DFT results

| formula | space group | system | theory | film thickness t between the outermost non-hydrogen atom centers [Å] | minimum interatomic distance excluding H atoms [Å] |
|---|---|---|---|---|---|
| GeSi | No. 51 | (001) face, film thickness: 22.4 Å, termination: H | PBE | 20.88 | 2.388 |
| 4H-Ge | - | (0001) face, film thickness: 13.3 Å, termination: H | PBE | 10.71 | 2.480 |